Simulation summary

* clean (-111) surface of monoclinic HfO2, recoil ejection of O from the surface, O recoil at polar 50° from the outward normal, random open azimuth, O outermost with 2 bonds to surface Hf atoms, 1.31 nm² slab cell, 0 K: r2SCAN molecular dynamics (remark: not checked against measurements; a weaker kick sends it skimming sideways, and might free it in the end; from the kinematics of one elastic head-on hit from behind, so not a sputtering threshold) minimum incident He ion energy to reach the recoil threshold 25.1 eV, minimum incident Ne ion energy to reach the recoil threshold 16.3 eV, minimum incident Ar ion energy to reach the recoil threshold 19.7 eV, minimum incident Kr ion energy to reach the recoil threshold 29.9 eV, minimum incident Xe ion energy to reach the recoil threshold 41.5 eV, electron energy at which the maximum energy transfer T_max equals the threshold recoil energy 106 keV
* the gas-phase protolysis Ti(CH3)2Cp2 + HI → Ti(CH3)Cp2I + CH4: ωB97M-V//ωB97X-D3(BJ) Eckart tunnelling factor κ at 100 °C for the highest TS 1.5, Eckart tunnelling factor κ at 200 °C for the highest TS 1.3, Eckart tunnelling factor κ at 300 °C for the highest TS 1.2, Eckart tunnelling factor κ at 400 °C for the highest TS 1.1
* amorphous oxide of In and Zn in the atomic ratio 5:1, In atom (neighbours O at 2.11, 2.14, 2.15, 2.23, 2.30 and 2.40 Å; nearest metal In at 3.21 Å), quenched, defect-free, sample ID 5: HSE06 ΔSCF on r2SCAN geometries (remark: not checked against measurements; a learned potential made the glass) In 3d core-level binding energy shift relative to the In average in the defect-free film -0.04 eV
* Ti (titanium) in P63/mmc, vacancy-mediated migration of Ru, substituting for Ti, as a complex with a vacant Ti site: RPBE on r2SCAN geometries (remark: the same calculation in r2SCAN missed its lab check on differences between solutes; a lower path may be missing) Q with thermal equilibrium vacancies 2.53 eV, diffusion activation energy at constant vacancy concentration 0.44 eV
* oxygen vacancy in amorphous mixed In–Zn oxide, metal ratio In:Zn = 1:3, S1 (153-atom structural model): HISS + transition-state theory with r2SCAN prefactors (remark: a learned potential made the glass; not checked against measurements; corrected for the glass's own relaxation) base-10 logarithm of the defect diffusivity in cm²/s at 100 °C in the +2 charge state -22.9, base-10 logarithm of the defect diffusivity in cm²/s at 200 °C in the +2 charge state -18.3, base-10 logarithm of the defect diffusivity in cm²/s at 300 °C in the +2 charge state -15.3, base-10 logarithm of the defect diffusivity in cm²/s at 400 °C in the +2 charge state -13.2
* alpha-quartz SiO2 in P3221, Hf on Si's site next to interstitial O, in its lowest form at each charge: r²SCAN (remark: not checked against measurements) relaxation volume in charge state 0 28.3 Å³, rate of change of formation energy with (001) in-plane biaxial tensile strain at charge 0 -100 meV/%, strain sensitivity of the defect formation energy under [100] uniaxial tensile stress, signed minimum over orientations (q = 0) -65 meV/%, rate of change of the formation energy with uniaxial-stress tensile strain along [100], q = 0, highest value over orientations -11 meV/%
* ZrO2(-111) (monoclinic, hydroxylated, bridging OH at 4.5 nm⁻²), C atom (bonded to 3 H and C; one of 2 alike) of intact adsorbed acetone, coverage = 0.75/nm2: PBEsol ΔSCF on r2SCAN+rVV10 geometries (remark: not checked against measurements; a bond of the surface opens) C 1s binding energy shift vs. C bonded to 3 H and C in gas-phase propan-2-one -1.54 eV
* reaction Rh(Cp)* → Rh(cyclo[CCHCHCHCH])* + H* on Al/Rh-terminated RhAl(110) precovered with 2.0 Al(CH3) per nm², simulation cell of 1.01 nm² in the surface plane: harmonic transition-state theory on rev-vdW-DF2 (remark: this method missed its lab check on clean surfaces' barriers; an adsorbed state may be short-lived) log10(k_rev/s⁻¹) at 300 °C, per site at unit coverages 7.8
* reaction CO* → C* + O* on Si-terminated tetragonal WSi2(112) precovered with 14.5 Si per nm², simulation cell of 1.24 nm² in the surface plane: RPBE//rev-vdW-DF2 (remark: not checked against measurements; the surface itself rearranges; the layer rearranges into a lower form than its reference; an adsorbed state may be short-lived; the search may have missed a lower arrangement of the layer) ΔE_r (each adsorbed species calculated separately) -2.07 eV
* gas-phase abstraction Cu(acac)2 + O → Cu(CH3C(O)CHC(CH2)O)(acac) + OH, acac: acetylacetonate: PBE0-D3(BJ)//ωB97X-D3(BJ) (remark: the same calculation in ωB97M-V missed its lab check on activation energies) activation enthalpy at 298 K relative to the separated reactants on the doublet surface 81.4 kJ/mol
* pristine (111) facet of Pd, ordered monolayer of the amine C12H27N (R-NH2 → RNH2*, R = dodecyl), molecular coverage 3.81 nm⁻², 1 per periodic cell: BEEF-vdW on rev-vdW-DF2 geometries (remark: not checked against measurements; r2SCAN+rVV10's magnetism here may be an artefact) SAM formation energy per molecule vs the unfunctionalized surface and gas-phase precursor (negative if exothermic) -1.32 eV, substrate workfunction (WF) before SAM deposition 5.48 eV
* amorphous 3:2:1 indium-gallium-zinc oxide, O atom (bonded to 3 In at 2.05 to 2.12 Å), quenched, defect-free, sample ID 4: LAK on r2SCAN geometries (remark: such values missed their lab check; a learned potential made the glass) ¹⁷O NMR quadrupolar coupling parameter C_Q 4.98 MHz
* Ge–Ge bond rupture on OH⁻ attack in aqueous medium (germanium represented by the cluster Ge(GeH3)(OH)F–GeH3), 3 additional explicit water molecules, 1 M etchant, associative mechanism: ωB97M-V/C-PCM//B3LYP-D4 (remark: this method missed its lab check) free energy of the pre-reaction complex with respect to the isolated reactants at 25 °C -0.2 kJ/mol, ΔG at 25 °C from the separated reactants to the first transition state (Ge–O bond formation with hydrogen transfer) 11.2 kJ/mol, G(first intermediate, adduct) − G(separated reactants) at 25 °C -17.9 kJ/mol, free energy of the Ge–Ge cleavage transition state TS2 at 25 °C relative to the reactants at infinite separation 35.4 kJ/mol, Gibbs free energy of the second intermediate (bond cleaved, new group on the central atom) relative to the separated reactants at 25 °C 32.0 kJ/mol, Gibbs free energy of TS3 (H transfer) relative to the separated reactants at 25 °C 49.1 kJ/mol
* corundum (alumina), N-for-O substitution adjacent to a Zr-for-Al substitution, charge -1, spin 1/2, about C1 symmetry, nucleus: Al with 6 O at 1.84 to 2.00 Å, 3.47 Å from the atom with the most spin: HSE06 (remark: the isotropic part lacks core polarization) ²⁷Al principal hyperfine constant A_ii (smallest in magnitude) 23.7 MHz, ²⁷Al principal hyperfine constant A_ii (middle in magnitude) 24.1 MHz, aluminum-27 A-tensor principal value with the largest magnitude 28.0 MHz
* the reaction CH3CH2OH* → CH3CH2O* + H* on Ru(0001) precovered with 2.5 acac per nm², 1.59 nm² cell, acac: acetylacetonate: rev-vdW-DF2 (remark: this method missed its lab check on clean surfaces' barriers; the barrier may be too high, as the path starts above the reactants' lowest state) forward activation barrier from the adsorbed reactant 0.94 eV
* β-silicon nitride in P63/m, P-for-Si substitution adjacent to a Ti-for-Si substitution, charge 0, spin 1/2, about C1 symmetry, nucleus: Si with 4 N at 1.68 to 1.76 Å, 2.99 Å from the atom with the most spin: r2SCAN on HSE06 geometries (remark: the isotropic part lacks core polarization) isotropic ²⁹Si hyperfine parameter A_iso -14.9 MHz, ²⁹Si anisotropic hyperfine parameter b (with A∥ = a + 2b) 0.58 MHz
* interstitial Si near the interface of HfO2/SiO2 on Si(001), 1.7 Å into the amorphous SiO2 from interface 2, the first interface of SiO2 with HfO2, bonded to 2 O at charge +2, bonded to 3 O + 1 Si at charge 0: TASK (remark: one site in one model; includes a wider rearrangement of the stack; not converged with the cell's size; the same calculation in HSE06 missed its lab check) E_t − E_v (+2/+1), Si 0.98 eV
* InGaZnO4 (IGZO) in P2/m, W-for-In substitution adjacent to interstitial O, cation-ordered structure, In site coordinated by 6 O, average distance 2.19 Å, total magnetic moment 1 μB for q = +2 and 0 μB for q = +1, metastable configuration for q = +1: HISS (remark: one charge is never the lowest (negative U); this method missed its lab check) (+/2+) charge transition level above the VBM 1.72 eV, (+/2+) charge transition level below the CBM 2.32 eV
* Rh (rhodium) in Fm-3m, Sb randomly substituted for Rh, c = 12.0/100 per lattice site: r2SCAN on PBEsol geometries density of states at the Fermi level 1.2 states/(eV atom)
* reaction SiCl* → Cl* + Si* on Si-terminated TaSi2(10-12) precovered with 11.8 Si per nm², simulation cell of 1.53 nm² in the surface plane: optB88-vdW//rev-vdW-DF2 (remark: the same calculation in rev-vdW-DF2 missed its lab check on clean surfaces' barriers; the surface itself rearranges; the layer rearranges into a higher form than its reference, and a lower one may exist) forward activation barrier from the adsorbed reactant 0.83 eV, transition-state energy relative to the separately adsorbed products 1.10 eV, transition-state destabilization relative to the clean surface, both energies referenced to the gas (positive = less stable) 0.22 eV
* antipolar orthorhombic (Pbca) ZrO2 with In on 6.25% of the cation sites and compensating vacancies on 1.56% of the O sites, clamped to the polar phase's (001) plane at +2% biaxial strain, in its own lowest orientation, one quasi-random Zr30In2O63 cell: r2SCAN+rVV10 volume/cation 34.46 Å³, half the trace of the in-plane stress tensor (tensile positive) 6.6 GPa
* HCN* → CH* + N*, Al/Cu-terminated θ-CuAl2(101): optB88-vdW//rev-vdW-DF2 (remark: the same calculation in rev-vdW-DF2 missed its lab check; the surface itself rearranges) forward activation barrier from the adsorbed reactant 0.87 eV, apparent activation barrier, referenced to the gas-phase reactant -0.64 eV
* amorphous oxide of In and Zn in the atomic ratio 1:5, Zn atom (bonded to 4 O; 2.91 Å from the defect) at interstitial H (charge +1; as a hydroxyl; nearest metals Zn at 2.2 Å, Zn at 2.4 Å, Zn at 2.4 Å, Zn at 2.7 Å and In at 2.7 Å): r²SCAN (remark: not checked against measurements; a learned potential made the glass; includes a lasting rearrangement of the glass; without the cell's charged background, about 0.2 eV higher per unit of positive charge; with the core hole its sign may differ) initial-state chemical shift of the Zn 1s binding energy from its mean in the defect-free film 0.26 eV, Zn 1s binding energy shift in the initial-state approximation, relative to the same atom without the defect 0.19 eV
* HfO2/SiO2 gate stack on Si0.75Ge0.25(001) biaxially strained to Si, Si atom (bonded to 3 Si at 2.35 to 2.37 Å and 1 Ge at 2.39 Å; 3.9 Å from the defect's centre; 7.3 Å into the Si0.75Ge0.25 from the Si0.75Ge0.25/SiO2 interface at the channel's upper face) at a Si vacancy (charge 0; spin moment 2 μB; 7.3 Å into the Si0.75Ge0.25 from the Si0.75Ge0.25/SiO2 interface at the channel's upper face) in a stack: HSE06 (remark: one small model of the interface; the alloy is an ordered stand-in) ground-state intrinsic atomic orbital (IAO) charge on the silicon atom 0.02 e